Task: estimate the PET-OMat-S (machine-learned potential) result for ZrScInC in P-6m2, #187.
Answer: elastic constant C44 44.95 GPa, ν (Hill average) 0.244, longitudinal wave velocity of the polycrystalline aggregate 5.239 km/s, shear sound speed (polycrystalline) 3.049 km/s and θD from elastic constants 380.0 K

Q: What does PET-OMat-S (machine-learned potential) give for Sn2Ge5C in R3m, #160?
A: The elastic constant C44 is 34.24 GPa, the ν (Hill average) is 0.239, the empirically estimated Vickers hardness is 5.588 GPa, the longitudinal wave velocity of the polycrystalline aggregate is 4.454 km/s, the shear sound speed (polycrystalline) is 2.607 km/s and the θD from elastic constants is 301.1 K.

Q: What does RPBE give for rock-salt TiN?
A: The elastic constant C44 is 159.0 GPa.
Measurements on TiN (Fm-3m) find a C44 of 163 GPa (cubic).

Task: estimate the GFN1-xTB (tight binding) result for Ge5Si in P-3m1, #164.
Answer: elastic constant C44 33.00 GPa, ν (Hill average) 0.281, empirically estimated Vickers hardness 5.451 GPa, longitudinal wave velocity of the polycrystalline aggregate 5.119 km/s, shear sound speed (polycrystalline) 2.825 km/s and θD from elastic constants 325.2 K

Q: What does LDA give for GeSSe in P3m1, #156?
A: The elastic constant C44 is 13.15 GPa.

Task: estimate the PBE result for IrCo3Si4 in R3, #146.
Answer: elastic constant C44 95.24 GPa, ν (Hill average) 0.312, longitudinal wave velocity of the polycrystalline aggregate 6.420 km/s, shear sound speed (polycrystalline) 3.354 km/s and θD from elastic constants 493.0 K

Task: estimate the MACE-MPA-0 (machine-learned potential) result for Hg6S5Te in P3m1, #156.
Answer: elastic constant C44 11.65 GPa, ν (Hill average) 0.360, longitudinal wave velocity of the polycrystalline aggregate 2.918 km/s, shear sound speed (polycrystalline) 1.365 km/s and θD from elastic constants 149.4 K

Q: What does PBE give for fluorite-type CoSi2?
A: The elastic constant C44 is 84.80 GPa.
Measurements on it find a C44 of 84 GPa (single crystal, 298 K, ultrasonic).

Q: What does SevenNet-0 (machine-learned potential) give for KBa4Bi3O in I4/mcm, #140?
A: The elastic constant C44 is 12.12 GPa, the ν (Hill average) is 0.280, the longitudinal wave velocity of the polycrystalline aggregate is 2.616 km/s, the shear sound speed (polycrystalline) is 1.446 km/s and the θD from elastic constants is 140.5 K.

Task: estimate the PET-OMat-S (machine-learned potential) result for ZrRuPtSi2 in I-4m2, #119.
Answer: elastic constant C44 69.17 GPa, ν (Hill average) 0.302, longitudinal wave velocity of the polycrystalline aggregate 5.679 km/s, shear sound speed (polycrystalline) 3.027 km/s and θD from elastic constants 400.9 K

Task: estimate the PET-OMat-S (machine-learned potential) result for Mg8SnSiGe2 in I4/mmm, #139.
Answer: elastic constant C44 33.74 GPa

Q: What does SevenNet-l3i5 (machine-learned potential) give for CdZn3SSe3 in R3m, #160?
A: The elastic constant C44 is 16.91 GPa, the ν (Hill average) is 0.348, the longitudinal wave velocity of the polycrystalline aggregate is 4.055 km/s, the shear sound speed (polycrystalline) is 1.960 km/s and the θD from elastic constants is 226.6 K.